DFT results

[LAK on r2SCAN geometries] amorphous In-Ga-Zn oxide (In:Ga:Zn = 1:4:1), O atom (bonded to 2 Ga and 2 Zn; 2.87 Å from the defect) at interstitial H (charge -1; as H on metal; nearest metals Ga at 1.6 Å, Ga at 2.9 Å, Ga at 3.1 Å, In at 3.2 Å and In at 3.2 Å) (remark: such values missed their lab check; a learned potential made the glass; usually not the lowest form at this charge; includes a lasting rearrangement of the glass): ¹⁷O quadrupole coupling constant (C_Q) = 2.67 MHz
[rev-vdW-DF2] the reaction cyclo[C(CH)CCCHCH]* → CHCCHCHCC* on Si-terminated PtSi(011) (axes b < a < c) (remark: this method missed its lab check): Ea from the adsorbed reactant = 2.67 eV
[r2SCAN on HSE06 geometries] C-type Y2O3, yttrium vacancy (V(Y)), charge 0, spin 1/2, on the Y site with 6 O at a mean 2.28 Å, about C2 symmetry, nucleus: Y with 6 O at 2.19 to 2.61 Å, 2.61 Å from the atom with the most spin, mean of 2 alike: net spin within the atom's Voronoi cell = -0.001 electrons
[HSE06 + Boltzmann transport with a constant mean free path] Be2CaGe2 (#129), r2SCAN structure (remark: the same calculation in r2SCAN missed its lab check; so anisotropic that a polycrystal's value can lie far from the mean): single-band carrier concentration at 295 K from the absolute value of the mean RH = 1.24 ×10²² cm⁻³, ratio of Hall mobility to mean free path (in nm) at 295 K = 2.32 cm²/(V s)